Simulation summary

Nb at the Σ19 (116)[1-10] symmetric tilt grain boundary in bcc Mo, Mo-site substitution at the site of greatest compression, GB area per solute 0.61 nm²; r2SCAN (remark: this method missed its lab check); solute segregation energy, referenced to a substitutional site in bulk Mo (negative values favour segregation) 0.55 eV